monoclinic Ni-In-Sn compound NiInSn₃ in C2/m was studied in DFT-r2SCAN, where its C44 equals 32.0 GPa, its C55 equals 39.5 GPa, its C66 equals 26.1 GPa, its C15 equals -0.8 GPa, its C25 equals -5.0 GPa and its C35 equals 2.0 GPa.
triclinic MnCr₃(PO₄)₆ in P1 was studied in r2SCAN+U, where its C24 equals 6.6 GPa, its C25 equals -5.0 GPa, its C26 equals -2.2 GPa, its C34 equals 3.7 GPa, its C35 equals -3.6 GPa and its C36 equals 2.8 GPa.
monoclinic zirconium iridium arsenide Zr₂IrAs in P2₁/m was studied in DFT-r2SCAN, where its C44 equals 92.6 GPa, its C55 equals 63.6 GPa, its C66 equals 87.1 GPa, its C15 equals -26.5 GPa, its C25 equals -9.3 GPa and its C35 equals -11.5 GPa.
tetragonal La-Rh-Au-Zn compound La₂RhAu₃Zn₄ in P4̄m2 was studied in DFT-r2SCAN, where its C11 equals 110 GPa, its C12 equals 94.5 GPa, its C13 equals 90.9 GPa, its C33 equals 122 GPa, its C44 equals 29.8 GPa and its C66 equals 21.7 GPa.
monoclinic MgSbS₂Cl in C2/m was studied in r2SCAN+rVV10, where its C11 equals 59.3 GPa, its C12 equals 28.5 GPa, its C13 equals 16.2 GPa, its C22 equals 108 GPa, its C23 equals 28.8 GPa and its C33 equals 62.1 GPa.
rhombohedral silver nickel fluoride Ag₆NiF₈ in R3̄ was studied in r2SCAN+U, where its C15 equals 3.8 GPa.
Within DFT-r2SCAN, U2W3Si4 in P21/c is found to have a C11 of 277 GPa, a C12 of 144 GPa, a C13 of 105 GPa, a C22 of 302 GPa, a C23 of 99.1 GPa and a C33 of 321 GPa.
tetragonal Ca-Pd-Au compound CaPdAu₅ in I4̄m2 was studied in DFT-r2SCAN, where its C11 equals 159 GPa, its C12 equals 114 GPa, its C13 equals 88.7 GPa, its C33 equals 198 GPa, its C44 equals 18.7 GPa and its C66 equals 48.6 GPa.
tetragonal La₂FeRuAs₂O₂ in P4̄m2 was studied in DFT-r2SCAN, where its C11 equals 180 GPa, its C12 equals 60.6 GPa, its C13 equals 68.6 GPa, its C33 equals 115 GPa, its C44 equals 43.3 GPa and its C66 equals 56.6 GPa.
orthorhombic Ag-Zn-Ga compound AgZn₆Ga₂ in Immm was studied in DFT-r2SCAN, where its C44 equals 52.6 GPa, its C55 equals 16.5 GPa and its C66 equals 65.6 GPa.
triclinic calcium molybdenum oxide CaMoO₃ in P1̄ was studied in r2SCAN+U, where its C45 equals 0.3 GPa, its C46 equals -3.5 GPa and its C56 equals 1.8 GPa.
Within DFT-r2SCAN, tetragonal Zr-Pd compound ZrPd₂ in I4/mmm is found to have a C11 of 181 GPa, a C12 of 179 GPa, a C13 of 118 GPa, a C33 of 264 GPa, a C44 of 57.8 GPa and a C66 of 94.0 GPa.
double perovskite Sr₂NdBiO₆ was studied in DFT-r2SCAN, where its C46 equals 6.3 GPa.
Within r2SCAN+rVV10, triclinic ZnGaAlTeSe₃ in P1 is found to have a C24 of -5.2 GPa, a C25 of -0.3 GPa, a C26 of 2.8 GPa, a C34 of -4.5 GPa, a C35 of -4.0 GPa and a C36 of 0.1 GPa.
Within DFT-r2SCAN, rhombohedral manganese scandium zirconium sulfide Mn₂ScZrS₆ in R3 is found to have a C15 of 1.6 GPa.
Within DFT-r2SCAN, orthorhombic Sc₃BO₆ in Cmc2₁ is found to have a C44 of 72.7 GPa, a C55 of 79.8 GPa and a C66 of 50.4 GPa.
Within r2SCAN+rVV10, monoclinic thallium lanthanum bismuth sulfide Tl₃La₂BiS₆ in C2/m is found to have a C46 of 12.3 GPa.
TmMo₆Se₈ Chevrel phase was studied in DFT-r2SCAN, where its C15 equals 3.9 GPa.
trigonal iron aluminum iridium oxide FeAlIrO₆ in P3̄1c was studied in r2SCAN+U, where its C11 equals 374 GPa, its C12 equals 143 GPa, its C13 equals 126 GPa, its C33 equals 249 GPa, its C44 equals 104 GPa and its C15 equals -15.0 GPa.
Within DFT-r2SCAN, monoclinic LiEuP₄O₁₂ in C2/c is found to have a C46 of 6.8 GPa.
Within DFT-r2SCAN, monoclinic scandium magnesium carbide Sc₈MgC₅ in C2/m is found to have a C11 of 180 GPa, a C12 of 57.7 GPa, a C13 of 35.2 GPa, a C22 of 212 GPa, a C23 of 31.3 GPa and a C33 of 179 GPa.
orthorhombic barium aluminum bismuth antimonide Ba₂AlBiSb in Pmmn was studied in r2SCAN+rVV10, where its C11 equals 47.6 GPa, its C12 equals 23.8 GPa, its C13 equals 15.3 GPa, its C22 equals 45.3 GPa, its C23 equals 22.7 GPa and its C33 equals 53.4 GPa.
Within DFT-r2SCAN, orthorhombic neodymium manganese silicide NdMnSi₂ in Cmcm is found to have a C11 of 151 GPa, a C12 of 45.2 GPa, a C13 of 40.1 GPa, a C22 of 186 GPa, a C23 of 60.2 GPa and a C33 of 144 GPa.
orthorhombic titanium cobalt boride Ti₂CoB₂ in Cmmm was studied in DFT-r2SCAN, where its C11 equals 492 GPa, its C12 equals 72.2 GPa, its C13 equals 118 GPa, its C22 equals 385 GPa, its C23 equals 129 GPa and its C33 equals 368 GPa.